Simulation summary

Cs₃Au₂Cl (P3̄m1, trigonal)
functional: r²SCAN
magnetic moment per atom: 0.0 μB per atom

Na₃Mn₂O₂S₂ (C2, monoclinic)
functional: r²SCAN
magnetic moment per atom: 0.0 μB per atom

Zr₂CoAl₃ (R3̄m, rhombohedral)
functional: r²SCAN
magnetic moment per atom: 0.0 μB per atom

Mg₂NiSn (F4̄3m, cubic)
functional: r²SCAN
magnetic moment per atom: 0.0 μB per atom